Simulation summary

CuPtSr₂P₂ [No. 187] / r2SCAN / interband ε2 (3 eV) 7.7 / interband ε2 (5 eV) 6.2
La6Te3SeS2 [C2/m] / r2SCAN+rVV10 / interband ε2 (0.5 eV) 79 / interband ε2 (0.75 eV) 36 / interband ε2 (1 eV) 31 / interband ε2 (1.25 eV) 13 / interband ε2 (1.5 eV) 6.3 / interband ε2 (2 eV) 2.7
CaYPdGa [F-43m] / r2SCAN / interband ε2 (0.5 eV) 34 / interband ε2 (0.75 eV) 11 / interband ε2 (1 eV) 4.9 / interband ε2 (1.25 eV) 3.7 / interband ε2 (1.5 eV) 3.6 / interband ε2 (2 eV) 5.0
CuZr₃Hf₃Sb₂ [No. 189] / r2SCAN / interband ε2 (3 eV) 13 / interband ε2 (5 eV) 8.9